With DFT (PBE), we obtain for the (0001) α-quartz silica surface (11.0 Å slab) a calculated Eg of 3.61 eV. Experiment gives bulk SiO2 (quartz, P3121) a band gap of 9.0 eV (approximate).
Calculations on tetragonal CsPbI2Br (P4/mmm, #123) with DFT (PBEsol) yield a calculated Eg of 1.20 eV.
With DFT (r2SCAN), we obtain for a (001) thin film of Sr2CuO4 (thickness: approx. 12 Å, indexing: ordered cell) a calculated Eg of 0.00 eV.
Calculations on monoclinic antimony sulfide (C2/m, #12) with HSE06@PBE yield a calculated Eg of 1.40 eV. Experimentally, Sb2S3 (Pnma) has a band gap of 1.7 eV (0 K).